A (11-20) film of FrLuSe2 (about 8 Å thick (on the ordered crystal's own axes), with Tl for the outermost Fr) was studied in DFT (PBEsol), where its ionization energy equals 5.01 eV.
Within r2SCAN meta-GGA, the (100) surface of EuSnF7 in P21 (11.8 Å film) is found to have an ionization energy of 8.82 eV.
Within r2SCAN meta-GGA, orthorhombic Cs-Rb-Tl-Bi compound CsRbTlBi(010) surface in Imm2 (15.7 Å film) is found to have an ionization energy of 2.20 eV.
cubic BaF6Si(110) surface in Fm-3m (12.1 Å film) was studied in HSE12+SOC, where its ionization energy equals 9.55 eV.
A (010)-oriented surface of orthorhombic cesium lithium antimonide (Cs2LiSb) in Cmcm (21.8 Å film) was studied in rev-vdW-DF2, where its ionization energy equals 2.60 eV.
The (001) surface of KNaRu2O6 in C2/c (13.7 Å film) was studied in HSE06 hybrid DFT (remark: not the ground state; doubtful: the cells may be in different spin or electronic states, so their differences needn't come from the stated change), where its ionization energy equals 6.06 eV.
Within r2SCAN meta-GGA, a (001)-oriented surface of orthorhombic lithium oxide (LiO) in Pnma (9.2 Å film) is found to have an ionization energy of 4.14 eV.
Within HLE17, the (010) surface of Cd2HgO3 in Imm2 (5.4 Å film) is found to have an ionization energy of 6.84 eV.
Within TM, hexagonal SSeTlY(11-20) surface in P63mc (6.0 Å film) is found to have an ionization energy of 4.34 eV.
monoclinic KRbS4Sb2(100) surface in C2 (11.4 Å film) was studied in r²SCAN+D3(BJ), where its ionization energy equals 4.97 eV.
A (110)-oriented surface of orthorhombic aluminum selenide (Al2Se3) in Imm2 (10.9 Å film) was studied in BLYP, where its ionization energy equals 6.00 eV.
A free-standing 2D crystal of orthorhombic indium gallium selenide (InGaSe2) in Imm2 (2 layers) was studied in r²SCAN-L, where its ionization energy equals 5.67 eV.
A (10-10)-oriented surface of hexagonal aluminum oxide (Al2O3) in P63/mmc (5.2 Å film) was studied in HSE06 hybrid DFT, where its ionization energy equals 7.59 eV.
Within r²SCAN+D3(BJ), a (001)-oriented surface of triclinic copper niobium oxide (Cu3Nb2O8) in P-1 (5.8 Å film) (remark: not the ground state) is found to have an ionization energy of 6.61 eV.
Within MS-PBEl, a free-standing 2D crystal of monoclinic Cl4MoOTl in C2 (1 layer) is found to have an ionization energy of 6.33 eV.
Within DFT (PBEsol), a (010)-oriented surface of monoclinic scandium aluminum oxide (ScAlO3) in P21/m (9.7 Å film) is found to have an ionization energy of 5.48 eV.